First-principles data

[DFT (r2SCAN)] K2Se3Zr in Cmc2_1, no. 36: B0 = 23 GPa
[r²SCAN+rVV10] In3Te2 in R-3m, (01-12) surface: surface formation energy = 0.4 J/m²
[r²SCAN+U] HfV2O6 in Pbcn: max. atomic moment = 0.78 μ_B, μ_0M_s = 0.25 T, energy of the lowest non-ferromagnetic order relative to the ferromagnetic state = 1 meV per magnetic atom
[DFT (r2SCAN)] O8Si3Zn2 in P4_332, no. 212: shear modulus G = 86 GPa, elastic modulus = 225 GPa